Calculated properties

formula; symmetry; functional; phonon free energy F_ph(50 K) [meV/atom]; phonon free energy F_ph(100 K) [meV/atom]; phonon free energy F_ph(200 K) [meV/atom]; phonon free energy F_ph(298 K) [meV/atom]; phonon free energy F_ph(600 K) [meV/atom]; phonon free energy F_ph(1000 K) [meV/atom]
indium molybdenum oxide (InMoO4); #65; r2SCAN+U; 68; 66; 58; 42; -43; -210
sodium palladium carbide (Na2PdC2); #164; r2SCAN; 62; 58; 43; 18; -97; -303
barium strontium bismuth oxide (BaSrBi2O6); #4; r2SCAN; 44; 40; 24; -1; -119; -334
TlCu(SO4)(OH); #11; r2SCAN+rVV10; 102; 99; 86; 65; -28; -202
C4H6CuO6; #14; r2SCAN+rVV10; 185; 184; 178; 168; 115; 6
Ga2TeSeS; #9; r2SCAN+rVV10; 30; 26; 4; -28; -169; -416
Pt2S3; R-3m; r2SCAN+rVV10; 43; 41; 27; 4; -107; -313
barium praseodymium cobalt sulfide (BaPr2CoS5); #140; r2SCAN; 31; 27; 7; -24; -160; -401
Ag2GeSeS2; Cmc21; r2SCAN; 28; 21; -5; -42; -197; -462
lanthanum silver antimonide (LaAgSb2); #129; r2SCAN+rVV10; 18; 11; -18; -58; -227; -512
BaYCo2O5; P1; r2SCAN+U; 53; 51; 40; 20; -80; -270
LaCuSeS; #14; r2SCAN; 27; 22; 0.0; -34; -179; -431
La2Mo3O12 (lanthanum(III) molybdate); #15; r2SCAN; 68; 65; 54; 34; -62; -243
Y3NS3; #62; r2SCAN; 43; 40; 26; 3; -111; -320
AgAsO4; #15; r2SCAN; 73; 71; 60; 43; -45; -216
Na2CoSe2; Ibam; r2SCAN; 25; 20; -4; -38; -188; -447